DFT results

r2SCAN run on Cu₂AsSe₄ (P4̄2m) finished: reflectance (λ = 450 nm) = 26 %, reflectance (λ = 550 nm) = 22 %, reflectance (λ = 633 nm) = 26 %, reflectance (λ = 650 nm) = 26 %
r2SCAN+rVV10 run on SrSe₃ (Pc) finished: elastic stiffness constant C11 = 57.6 GPa, elastic stiffness constant C12 = 24.0 GPa, elastic stiffness constant C13 = 23.1 GPa, elastic stiffness constant C22 = 46.4 GPa, elastic stiffness constant C23 = 24.4 GPa, elastic stiffness constant C33 = 62.8 GPa
r2SCAN run on LaFeIrSi₂ (I4̄m2) finished: formation enthalpy = -0.80 eV per atom
r2SCAN run on Li₂Ag₂Au₂InAl (P4̄m2) finished: reflectance (λ = 450 nm) = 56 %, reflectance (λ = 550 nm) = 60 %, reflectance (λ = 633 nm) = 80 %, reflectance (λ = 650 nm) = 82 %
r2SCAN run on Zr4V3WFe4 (Amm2) finished: formation enthalpy = -0.10 eV per atom
r2SCAN run on perovskite PrRhO₃ finished: CBM effective mass = 2.20 mₑ
r2SCAN run on CsCaYF₆ (Imma) finished: electron effective mass along the b axis = 0.56 mₑ, electron mass parallel to the a-axis = 0.61 mₑ, electron effective mass along the c axis = 0.62 mₑ
HSE06 run on C8H6Cl2O2 (P-1) finished: computed smallest direct band-gap energy Eg,dir = 4.54 eV, computed energy gap including spin-orbit interaction = 4.36 eV
r2SCAN run on LaHf2Ir2 (I4/mmm) finished: wavelength of the reflectance dip = 420 nm, reflectance at the dip minimum = 42 %
r2SCAN+rVV10 run on C₄H₁₂BN (P1̄) finished: DOS effective mass md* of the conduction band = 1.7 mₑ, Nc at 300 K = 5.7e+19 per cm³, gap to the next-higher conduction band = 0.86 eV, hole effective mass mh* = 4.6 mₑ, hole DOS mass mdh = 7.3 mₑ, NV (300 K) = 5e+20 per cm³
r2SCAN run on BaMgZn₂Si₂ (P3̄m1) finished: real permittivity ε′ at 633 nm = 18, optical dielectric constant (imaginary part, 633 nm) = 18
r2SCAN run on ScCdSn (Cmmm) finished: ħω_p (intraband, unscreened) = 4.15 eV, lowest bare plasma energy over all polarisations = 3.81 eV, lowest-energy plasmon = 12.87 eV, quasi-static Q_LSPR (−ε1/ε2) at 633 nm = 0.18, solar absorptance αs (opaque) = 40 %, light transmittance τv of a 10 nm layer = 19 %
r2SCAN+U run on Ca₂CrO₄ (C2) finished: 3d-projected electron count per Cr site in the occupied bands = 4.0, occupied Cr 3d band centre relative to the VBM = -3.43 eV, 2p-projected electron count per O site in the occupied bands = 5.1, occupied O 2p band centre relative to the VBM = -2.81 eV
r2SCAN run on BaTaTeO₆ (P3̄1c) finished: density of states at the Fermi level = 0.26 per eV per atom
r2SCAN run on Ti₃Ni₂Pd₂As₄ (Pm) finished: atomic volume = 15.6 Å3/atom
HSE06 run on Cd₃AsCl₃ (Pnma) finished: computed smallest direct band-gap energy Eg,dir = 2.55 eV, computed energy gap including spin-orbit interaction = 2.46 eV
r2SCAN+rVV10 run on Na3As-type trirubidium antimonide finished: avg. Bader charge (Rb) = 0.67 e, avg. Bader charge (Sb) = -2.02 e
r2SCAN shifted to the HSE06 gap+SOC run on CsRb₂TaPo₄ (I4̄2m) finished: ordinary refractive index at 589 nm = 2.89, refractive index at 589 nm for light polarized along c = 2.85
r2SCAN run on Hf₃Pd₂Si₃ (Cmcm) finished: density of states at the Fermi level = 0.34 per eV per atom
r2SCAN run on GaAlBi (P1̄) finished: Im ε_inter at ħω = 0.5 eV = 90, Im ε_inter at ħω = 0.75 eV = 73, Im ε_inter at ħω = 1 eV = 69, Im ε_inter at ħω = 1.25 eV = 52, Im ε_inter at ħω = 1.5 eV = 46, Im ε_inter at ħω = 2 eV = 32
r2SCAN run on La₂MgPt₃Al₄ (P4̄m2) finished: shear modulus G = 30.5 GPa, Young modulus = 83.4 GPa, Poisson's ratio ν = 0.37, theoretical density = 8.16 g/cc, bulk modulus (K) = 105 GPa, Ranganathan–Ostoja-Starzewski anisotropy index = 0.63
r2SCAN run on Ti₃Sb (Pmmn) finished: smallest titanium–titanium separation d_min = 2.81 Å, NN Ti–Sb separation = 2.85 Å
r2SCAN run on CaAlAtO₆ (P3̄1c) finished: formation enthalpy = -1.79 eV per atom
r2SCAN run on TiNbPdCu (P4mm) finished: atomic volume = 15.3 Å3/atom